crystal; symmetry; system; functional; remark; result
gallium zinc oxide (amorphous, 5 Ga per 1 Zn); -; "O atom (bonded to 3 Ga; 2.79 Å from the defect) at an O vacancy holding one H (charge +1; as H on metal; the missing O was bonded to 3 Ga; nearest metals Ga at 1.6 Å, Ga at 1.9 Å, Ga at 2.3 Å, Ga at 3.2 Å and Ga at 3.6 Å)"; HSE06 on r²SCAN geometries; "such values missed their lab check; a learned potential made the glass; includes a lasting rearrangement of the glass"; nuclear quadrupole coupling constant C_Q of ¹⁷O 6.00 MHz
W₂C (tungsten carbide); P-31m; Ir at the W position, rich limits set by the pure elements or spontaneous vacancies, ignoring other compounds; RPBE on r²SCAN geometries; not checked against measurements; "solution energy of Ir under W-rich conditions, relative to bulk Ir 1.09 eV; solution energy of Ir under C-rich conditions, relative to bulk Ir 1.04 eV"
zinc-blende Si₀.₅Ge₀.₅; -; Mn at the Si position, an ordered alloy, charge -1, spin 2, about Cs symmetry, nucleus: Si with 4 Ge at 2.37 to 2.41 Å, 3.95 Å from the atom with the most spin, mean of 3 alike; HSE06; may be spin-contaminated; "spin density integrated over the atom's Voronoi cell 0.010 electrons; Ns↑ − Ns↓ in the atom's PAW sphere 0.003 electrons; l = 1 component of the spin population in the atom's PAW sphere 0.004 electrons"
SnO₂(110) (rutile), hydroxylated, with 4.7 terminal OH/nm² and 4.7 bridging OH/nm²; -; "O atom (in CH3O3S; bonded to S; accepting an H bond from O; one of 2 alike) of the adsorbed product of the step OH* + MeSO3H → O3SMe* + H2O, coverage 0.78 per nm²"; r²SCAN ΔSCF on r²SCAN+rVV10 geometries; "its lab check passed, but had no case like this; the product may have lower forms"; "EB(O 1s) (adsorbate-free surface E_vac = 0, calibrated to one experimental line) 537.03 eV; O 1s BE shift from the substrate signal 1.03 eV; initial-state contribution to the O 1s core-level shift relative to the substrate peak -0.48 eV; screening component of the substrate-referenced oxygen 1s binding-energy shift 1.51 eV"
elementary step CH₃OH* → CH₂OH* + H* over Mo(321) in the presence of 1.2 adsorbed PhEt molecules per nm²; -; 1.67 nm² cell, PhEt: ethylbenzene; harmonic transition-state theory on rev-vdW-DF2; this method missed its lab check on clean surfaces' barriers; "log10 of the forward rate constant in s⁻¹ at 200 °C 6.5; log10 of the forward rate constant in s⁻¹ at 300 °C 7.5; log10 of the forward rate constant in s⁻¹ at 400 °C 8.2; log10 of the reverse reaction rate per site in s⁻¹ at unit coverages and 300 °C 0.7"
bare WC(0001), ending in W; -; ordered monolayer of the thiol C6H6S (R-SH → RS* + ½ H2, R = phenyl); r²SCAN+rVV10 on rev-vdW-DF2 geometries; "this kind of calculation missed its lab check; at one density or more, a ring has leant over, and binds through its carbons"; packing density with the lowest energy per molecule among 3.42, 3.9 and 4.55 3.42 molecules/nm²
gallium zinc oxide (amorphous, 1 Ga per 5 Zn); -; "Zn atom (bonded to 4 O; 3.35 Å from the defect) at interstitial H (charge -1; as a hydroxyl; nearest metals Zn at 2.2 Å, Zn at 2.4 Å, Zn at 2.4 Å, Zn at 2.4 Å and Zn at 2.8 Å)"; r²SCAN; "such values missed their lab check; a learned potential made the glass; it may ionize in a larger cell; metals trap two of the electrons, and in HSE06 such forms are almost never as stable as charge +1; includes a lasting rearrangement of the glass"; "⁶⁷Zn quadrupolar coupling constant C_Q 13.7 MHz; EFG asymmetry parameter η 0.53"
HfC (hafnium carbide); Fm-3m; Fe diffusion by exchange with a vacancy, on Hf's site, paired with a vacancy of Hf; r²SCAN; -; "q_Bader(Fe) at the transition state 0.75 e; magnetic moment of Fe at the transition state 2.34 Bohr magnetons; relaxation volume at the saddle point 1.8 Å3; shortest Fe–C separation in the transition-state geometry 1.87 Å"
monoclinic HfO2; P21/c; Ba on Hf's site next to Sn on Hf's site, charge -1, spin 1/2, about C1 symmetry, nucleus: O with 1 O at 2.04 Å and 3 Hf at 2.11 to 2.23 Å, with the most spin; r²SCAN on HSE06 geometries; -; "¹⁷O quadrupole coupling constant -7.09 MHz; spin density integrated over the atom's Voronoi cell 0.518 electrons"
ferroelectric o-phase (Pca21) Hf₀.₅Zr₀.₅O₂ (001) layer between two grounded Mo (110) contacts; -; 8 cation planes thick, ordered alloy, bcc Mo strained to fit the film, abrupt single-domain model, polarization counted from cubic fluorite, with Mg in place of all the outermost cations and 1 O removed for each outermost cation at its top interface; RPBE on r²SCAN+rVV10 geometries; not checked against measurements; "ΔΦBn (mean of top and bottom interfaces, up minus down polarization) 0.08 eV; up-polarity energy with respect to down polarity -0.05 J m⁻²"
Ti–N bond cleavage in Ti(OH)₃-NHTi(OH)₃ (a cluster model of an oxidized titanium nitride surface) by HF in aqueous solution; -; 3 further explicit waters, etchant at 1 mol/L, a path on which the metal first binds the new group; PBE0-D3(BJ)/SMD//B3LYP-D4; "this method missed its lab check; includes the metal's uptake of water; the metal may hold too few waters; forms with a further bridge, which can be much lower, were left out"; relative Gibbs energy of the pre-reactive complex (25 °C, separated reactants as zero) -19.7 kJ mol⁻¹
interfacial diffusion of Si along the N-terminated Cu(111)–TiN(111) coincidence boundary; -; matched at 4:3 surface cells, rotated by 30°, TiN strained by -2.4% and -2.4%; r²SCAN; "this method missed its lab check; an idealized interface"; "Arrhenius activation energy for diffusion along [-101], including any point-defect formation term 1.07 eV; Arrhenius activation energy for diffusion along [1-21], including any point-defect formation term 1.07 eV; activation energy in the easiest direction minus the bulk value -0.75 eV; minimum Qgb plus segregation energy, relative to lattice diffusion -1.00 eV"
indium zinc oxide (amorphous, 1 In per 1 Zn); -; "O atom (bonded to 1 In and 2 Zn; 2.98 Å from the defect) at an O vacancy (charge +2; the missing O was bonded to 2 In and 2 Zn; nearest metals In at 2.4 Å, In at 2.7 Å, Zn at 2.7 Å, Zn at 2.7 Å and Zn at 2.7 Å)"; r²SCAN; "such values missed their lab check; a learned potential made the glass"; "nuclear quadrupole coupling constant C_Q of ¹⁷O -3.93 MHz; EFG asymmetry parameter η 0.88"
fluorinated (-111) surface of monoclinic ZrO₂ with 18.0 F atoms per nm²; -; "reaction Zr* + F* + iPrOH(g) → Zr(OiPr)* + HF(g) at a top Zr atom (originally bonded to 6 F; already out on the surface, 6.4 Å from its lattice site), in a rebuilt form of the surface, 1.33 nm² cell"; RPBE//r²SCAN+rVV10; "not checked against measurements; includes a rearrangement of the surface; the surface has many rebuilt forms, and lower ones may exist; the surface is metastable, as it has a lower form"; reaction energy for uptake of the ligand 2.27 eV
CF₃/Ir(100); -; -; rev-vdW-DF2; -; "sum of net atomic Bader charges over the adsorbate -0.32 e; adsorption-induced work function shift Δφ for a surface area of 1.19 nm² per adsorbate 0.29 eV; highest-frequency harmonic mode of the adsorbate 992 cm-1"
an O vacancy near the interface of Al2O3 on cation-terminated In0.5Ga0.5As(001); -; 5.8 Å into the amorphous Al2O3 from interface 1, the upper cation-terminated (001) face of In0.5Ga0.5As against Al2O3, total charge 0, reaction: the O vacancy + H2 → 2 H on its cations; r²SCAN + harmonic transition-state theory; "one path at one site in one model; the H2 is bound to the site; only H's modes are counted, with one too many at the saddle; no tunnelling; not checked against measurements"; "kH/kD for the reverse reaction at 125 °C 1.3; kH/kD for the reverse reaction at 400 °C 1.1"